## ZnIn2GeO6 (I4/m)
HSE06@PBE results
remark: doubtful: the gap is so narrow that the bands may be crossed or inverted
computed energy gap: 0.1 eV

## IrCuAl2 (Cmme)
PBE results
density of states N(E) averaged over approximately E_F ± 0.2 eV: 0.080 states/eV per atom

## PtCo3Ge2Si2 (Amm2)
r2SCAN+rVV10 results
density of states N(E) averaged over approximately E_F ± 0.2 eV: 0.323 states/eV per atom
spin polarization ratio near the Fermi energy: -51.07 %
largest local magnetic moment (spin contribution): 0.943 μ_B

## BeZn2SSe2 (P3m1)
PBEsol+U results
CBM effective mass: 0.16 mₑ